Simulation summary

DFT (PBEsol) predicts that FeTaO4 (C2/m) has a largest atomic spin magnetic moment of 4.002 μB and a median optical excitation energy of 5.384 eV. In experiments on FeTaO4 (P42/mnm), the ordered moment is 2.96 μB (for Fe, 77 K).